DFT results

Zr3NbC4 (Pmmm), keeping the NbTi3C4 lattice
functional: rev-vdW-DF2
DOS within ~0.2 eV of E_F: 0.232 states/eV per atom

Ga2In5P7 (I-4m2), keeping the In5Ga2As7 lattice
functional: r²SCAN
lowest optical phonon frequency at Γ (imaginary shown as negative): 44.63 cm^-1

Co2RuGeSi2 (P4mm)
functional: r²SCAN
magnetization M: 0.30 Bohr magnetons per atom

Zn2Au2Pd (R-3m), -1% equibiaxial strain in (0001)
functional: r²SCAN
remark: without LO-TO splitting
maximum zone-center phonon frequency (no LO-TO splitting): 189 cm^-1